1. Li4OsH6 in R-3c, #167, Rh at the Os position (RhOs), 1 in 4: vdW-DF-cx (remark: doubtful) total magnetic moment per cell 0.379 μ_B, largest local spin magnetic moment μ_spin 0.107 μ_B
2. cubic double perovskite Sr2AlNbO6, Cd at the Nb position (CdNb), 1 in 4: PBEsol (remark: doubtful: the moment doesn't fit the electron count, so bands are partly filled on this k-mesh) total magnetic moment per cell 1.762 μ_B, largest local spin magnetic moment μ_spin 0.223 μ_B
3. ScBiS3 in P2_1/m, #11, P at the S position (PS) (next to 3 Bi), 1 in 24: LDA total magnetic moment per cell 1 μ_B, largest local spin magnetic moment μ_spin 0.678 μ_B
4. CsBrF6 in R-3m, Te substituting for Br, 1 in 4: r²SCAN total magnetic moment per cell 1 μ_B, largest local spin magnetic moment μ_spin 0.237 μ_B
5. MnHfAs2O8 in I-4m2, #119, neutral As-site vacancy (VAs) (site 2 of 2), 36-atom cell: r2SCAN+rVV10 (remark: not the ground state; doubtful) total magnetic moment per cell 10 μ_B, largest local spin magnetic moment μ_spin 4.106 μ_B
6. Ag3VSSe3 in R3m, #160, Cl at the S position (Cl_S), 1 in 4: M08-SO total magnetic moment per cell 1 μ_B, largest local spin magnetic moment μ_spin 1.552 μ_B
7. MnCr2S4 in P-1, neutral Cr vacancy, 28-atom cell: v2-sregTM (remark: doubtful: the moment doesn't fit the electron count, so bands are partly filled on this k-mesh) total magnetic moment per cell 2.371 μ_B, largest local spin magnetic moment μ_spin 3.684 μ_B
8. Ag2ZnSnS3Te in P1, #1, I at the Te position (ITe), 1 in 5: HSE06 (remark: doubtful) total magnetic moment per cell 1 μ_B
9. In6Ga2PtO8 in Fm-3m, #225, Cd at the In position (CdIn), 1 in 12: PBEsol (remark: doubtful) total magnetic moment per cell 0.333 μ_B, largest local spin magnetic moment μ_spin 0.018 μ_B
10. CaMg2S3 in Immm, #71, neutral Mg-site vacancy (VMg), 30-atom cell: LDA (remark: doubtful: the moment doesn't fit the electron count, so bands are partly filled on this k-mesh) total magnetic moment per cell 0.996 μ_B, largest local spin magnetic moment μ_spin 0.197 μ_B
11. RbSiH3 in P21/m, neutral H vacancy (site 2 of 2), 30-atom cell: LDA total magnetic moment per cell 1 μ_B, largest local spin magnetic moment μ_spin 0.531 μ_B
12. InGa2PAs2 in P3m1, #156, neutral In-site vacancy (VIn) (site 1 of 2), 36-atom cell: r2SCAN+D4 (remark: doubtful) total magnetic moment per cell 0.252 μ_B, largest local spin magnetic moment μ_spin 0.056 μ_B
13. RbLaSiC4N8 in I-4, #82, neutral N-site vacancy (VN) (2-fold site), 30-atom cell: r2SCAN+rVV10 total magnetic moment per cell 1 μ_B, largest local spin magnetic moment μ_spin 0.193 μ_B
14. ferroelectric LiTaO3, Rh at the Li position (RhLi), 1 in 8: optB88-vdW total magnetic moment per cell 2.001 μ_B, largest local spin magnetic moment μ_spin 1.508 μ_B
15. ScPbIO6 in P312, #149, neutral Cu in an interstitial position (Cu_i), 27-atom cell: WC total magnetic moment per cell 0.998 μ_B, largest local spin magnetic moment μ_spin 0.361 μ_B
16. Cs2PdSb2 in C2/c, Ir substituting for Pd, 1 in 6: LDA total magnetic moment per cell 0.993 μ_B, largest local spin magnetic moment μ_spin 0.473 μ_B
17. AuCuF6 in R-3, #148, Zn at the Au position (ZnAu), 1 in 4: PBEsol (remark: doubtful: two programs disagree under PBEsol) total magnetic moment per cell 3 μ_B, largest local spin magnetic moment μ_spin 0.634 μ_B
18. CaGeO3 wollastonite in P-1, Cd substituting for Ge (site 2 of 3), 1 in 6: r2SCAN+rVV10 total magnetic moment per cell 2 μ_B, largest local spin magnetic moment μ_spin 0.829 μ_B
19. FrTl2F7 in Cmmm, #65, neutral H in an interstitial position (H_i), 30-atom cell: r2SCAN-L total magnetic moment per cell 1 μ_B
20. Eu2SiS4 in P2_1/m, #11, neutral Si antisite on the S site (SiS) (site 1 of 3), 28-atom cell: r²SCAN total magnetic moment per cell 54 μ_B, largest local spin magnetic moment μ_spin 6.856 μ_B
21. RbNa2AcI6 in R3, #146, neutral Na-site vacancy (VNa) (site 2 of 2), 30-atom cell: PBEsol total magnetic moment per cell 0.955 μ_B, largest local spin magnetic moment μ_spin 0.135 μ_B
22. PbCd3S4 in Pm, As substituting for S (next to 3 Cd), 1 in 16: SCAN+rVV10 total magnetic moment per cell 1 μ_B, largest local spin magnetic moment μ_spin 0.202 μ_B
23. Cr2Ag2SbS6 in C2/m, #12, vanadium at the Cr position, 1 in 6: PBEsol total magnetic moment per cell 14 μ_B, largest local spin magnetic moment μ_spin 2.523 μ_B
24. Cs2BrClF2 in I4mm, neutral F vacancy (next to 1 Cl and 5 Cs), 30-atom cell: AM05 total magnetic moment per cell 1 μ_B, largest local spin magnetic moment μ_spin 0.587 μ_B